{"formula": "PdPt₆Ti", "sg": "P4/mmm", "xc": "HSE06 hybrid DFT", "density of states within about 0.2 eV of the Fermi level [states/eV per atom]": 0.670}
{"formula": "Hg₃Sb₂I₂", "sg": "P1̄", "xc": "vdW-DF3-opt2", "density of states within about 0.2 eV of the Fermi level [states/eV per atom]": 0.081}
{"formula": "InSc₄N₂S", "sg": "P6̄m2", "xc": "LAK", "density of states within about 0.2 eV of the Fermi level [states/eV per atom]": 0.434}
{"formula": "Au₄V", "sg": "I4/mmm", "case": "(001) plane strained biaxially by -1.5%", "xc": "r²SCAN-L", "density of states within about 0.2 eV of the Fermi level [states/eV per atom]": 0.657, "energy relative to the unstrained cell [meV/atom]": 2.932, "mean in-plane stress, positive in tension [GPa]": -1.721}